Crystal	Symmetry	Theory	Single-axis r.m.s. atomic displacement √⟨u²⟩ of Tl at T = 298 K (r2SCAN meta-GGA) [Å]
monoclinic TlV₅Se₈	Cm, monoclinic	r²SCAN, harmonic	0.2352